{"formula": "ScAl", "sg": "Pm-3m", "case": "Ta migration by the vacancy mechanism, on Sc's site, paired with a vacancy of Sc, rich limits set by the pure elements or spontaneous vacancies, ignoring other compounds", "xc": "DFT (r2SCAN)", "remark": "this method missed its lab check; diffusion in real samples may be far faster", "activation energy for diffusion including vacancy formation in the scandium-rich limit [eV]": 2.93, "activation energy for diffusion including vacancy formation in the aluminum-rich limit [eV]": 1.94}